| Compound | Symmetry | Case | Method | Remark | Result |
|---|---|---|---|---|---|
| trigonal Ho3N2 | #164 | - | r2SCAN+D4 | 4f levels left out | theoretical VBM–CBM gap 0.00 eV |
| cubic PtLiSe | #216 | - | r2SCAN+rVV10 | - | net spin moment 0.00 μB/atom |
| Mg2RuO4 | Fd-3m | (311) surface | r²SCAN | may be polar | surface energy σ 1.27 J m-2 |
| orthorhombic Ga2Ni2V2Ge7 | #44 | temperature: 300 | r²SCAN | - | mean κ_lat at 300 K with no phonon–isotope scattering (r2SCAN phonon BTE) 11.32 W/(m·K); 4ph scattering rate Γ_4ph normalised by the total rate for heat-carrying modes at 300 K (BTE with r2SCAN force constants) 4.4 %; r2SCAN BTE mean free path Λ50 at 50% thermal conductivity accumulation at 300 K 121.6 nm; relative increase in r²SCAN κ_lat at T = 300 K on removing phonon-isotope scattering 5.8 % |
| triclinic Sn3Co2Te2Se | #2 | temperature: 300 | Boltzmann equation in PET-MAD, on a structure that the potential relaxed and DFT didn't | - | ratio of coherences' conductivity κC to total lattice thermal conductivity at 300 K (Boltzmann equation, machine-learned force field) 3.60 %; τ_4ph⁻¹/τ_tot⁻¹ for heat-carrying phonons at T = 300 K (machine-learned potential, Boltzmann equation) 3.7 %; Λ50 at 300 K (phonon BTE, MLIP) 160.5 nm; lattice contribution to the a-axis thermal conductivity at 300 K (MLFF + BTE) 4.96 W/(m·K); MLIP-based phonon thermal conductivity in the b direction at 300 K from Boltzmann transport theory 4.14 W/(m·K); c-axis lattice thermal conductivity at 300 K from the Boltzmann transport equation with a machine-learned potential 5.45 W/(m·K) |
| Ta3NbMo2C2N4 | P3m1 | - | r²SCAN | - | shear elastic modulus 239 GPa; E-modulus 585 GPa |
| cubic Laves phase Fe2Y | - | - | r²SCAN | - | volume per atom 16.6 Å³ per atom |
| tetragonal ordered Mg0.5Zn0.5Te | #122 | - | r2SCAN+rVV10 | - | formation energy per atom -0.77 eV/atom |
| monoclinic Hf5O2N5 | #12 | - | isotropic Eliashberg theory in r2SCAN | - | isotropic Eliashberg Tc 0.3 K |
| triclinic CuCs3O3 | #2 | - | r²SCAN | - | volume per atom 22.8 Å³ per atom |
| trigonal SnZr8Ba9O27 | #162 | - | r²SCAN | - | net spin moment 0.00 μB/atom |
| monoclinic Cu2GeO3 | #8 | - | r²SCAN | - | κL along the highest-κ direction at 300 K (r2SCAN, BTE) 10.57 W/(m·K) |